Simulation summary

## monoclinic Cu2MgSiTe3S(010) in #8
RPBE results
remark: on (010), next to Cu, Mg and Te
energy of H2's fragments side by side in RPBE: 0.58 eV

## rhombohedral manganese iron silicide MnFe3Si4(10-11) in #146
RPBE results
remark: on the MnSi side of (10−11), next to Mn
energy of H2's fragments side by side in RPBE: -0.23 eV